First-principles data

| Formula | Symmetry | Functional | Remark | Largest local moment [μ_B] | Magnetic polarization J [T] | Magnitude of the spin polarisation of the Fermi-level density of states [%] | min(E_non-FM) − EFM [meV per magnetic atom] |
|---|---|---|---|---|---|---|---|
| NiVSi2 | No. 11 | DFT-r2SCAN | - | 0.85 | 0.00 | 0.00 | -8 |
| MoNiCaO6 | No. 2 | r2SCAN+U | the magnetic order is undecided | 1.51 | 0.11 | 100 | 0.0 |
| AgScIr2O6 | C2/m | DFT-r2SCAN | the magnetic order is undecided | 0.46 | 0.16 | 100 | 3 |
| Nb4Gd3O3 | No. 139 | DFT-r2SCAN | - | 6.95 | 0.00 | 0.00 | -22 |